Simulation summary

r²SCAN and r²SCAN+rVV10 gives AgInTeSe [Cc, monoclinic] a highest polar longitudinal optical phonon frequency of 220 cm-1.

DFT (r2SCAN) predicts that HoHO [F4̄3m, cubic] has a highest polar longitudinal optical phonon frequency of 1231 cm-1.

DFT (r2SCAN) predicts that MoTe₂O₇ [P2₁/c, monoclinic] has a highest polar longitudinal optical phonon frequency of 950 cm-1.

DFT (r2SCAN) predicts that Ag₂CuPO₄ [P1, triclinic] has a highest polar longitudinal optical phonon frequency of 1096 cm-1.

r²SCAN and r²SCAN+rVV10 predicts that tetradymite (Bi2Te2S) [R-3m] has a highest polar longitudinal optical phonon frequency of 228 cm-1.

r²SCAN and r²SCAN+rVV10 predicts that Ba2Cu2Te2S [C2/m] has a highest polar longitudinal optical phonon frequency of 278 cm-1.

DFT (r2SCAN) gives Ba2Sc2O5 [P4/mmm] a highest polar longitudinal optical phonon frequency of 800 cm-1.

r²SCAN and HSE06 predicts that MgAuF₆ [R3̄, rhombohedral] has a highest polar longitudinal optical phonon frequency of 628 cm-1.

r²SCAN and HSE06 gives La₂Fe₂O₃S₂ [I4/mmm, tetragonal] a highest polar longitudinal optical phonon frequency of 561 cm-1.

r²SCAN and r²SCAN+rVV10 gives PtSnS₄ [C2/m, monoclinic] a highest polar longitudinal optical phonon frequency of 343 cm-1.

DFT (r2SCAN) gives IrPTe [Pbca] a highest polar longitudinal optical phonon frequency of 408 cm-1.

DFT (r2SCAN) predicts that CsDyMo₂O₈ [P2/c, monoclinic] has a highest polar longitudinal optical phonon frequency of 966 cm-1.